1. Sn2Ag2Ba3(0 1 0) [C2/m, no. 12], t_film = 9.9 Å: GGA-PBEsol work function Φ 2.70 eV
2. HfTiCu [P4/mmm], (101) surface, 11.7 Å film: GGA-PBEsol work function Φ 3.40 eV
3. NiNbHfSi2(0 1 0) [C2/m, no. 12], t_film = 3.8 Å: GGA-PBEsol work function Φ 4.44 eV
4. Mg6Pt5Ag, (001) film, about 14 Å thick ({101} on the underlying tetragonal axes), with Cd for the outermost Mg: GGA-PBEsol work function Φ 4.60 eV
5. ThAsS(1 0 1) [P4/nmm, no. 129], t_film = 10.7 Å: r²SCAN+D4 work function Φ 3.99 eV
6. GaAu5Ba2(1 0 0) [I4mm, no. 107], t_film = 9.8 Å: r²SCAN work function Φ 3.77 eV
7. Ca2C2At(0 1 0) [C2/c, no. 15], t_film = 4.2 Å: GGA-PBEsol work function Φ 2.66 eV
8. Hf3SSe2Te3, neutral S vacancy defect (VS) in a sheet, calculated in a cell of 36 atoms: mTASK (remark: doubtful) work function Φ 4.16 eV